| Formula | System | Theory | Remark | Normal kinetic energy of the departing fragment at 191.8 fs [eV] | Normal kinetic energy of the departing fragment at 250.3 fs [eV] | Normal kinetic energy of the departing fragment at 305.8 fs [eV] | Normal kinetic energy of the departing fragment at 368.8 fs [eV] |
|---|---|---|---|---|---|---|---|
| rearranged form of amorphous HfO2 with F, then modified (added HF: 1.7 per nm²) | recoil ejection of HfF from the surface, kick along the outward normal to the group HfF as a whole, which has 4 Hf-F and 1 Hf-O bonds to the surface and whose Hf lies 1.84 Å below the highest atom, 1.19 nm² cell at 0 K, one trajectory after a recoil of 12.23 eV, the departing fragment being the kicked atoms with any ligands that hung on them, less any that have broken away | r2SCAN molecular dynamics | may be off, as the trajectory didn't conserve energy well; a learned potential made the glass | 1.15 | 0.75 | 1.02 | 0.39 |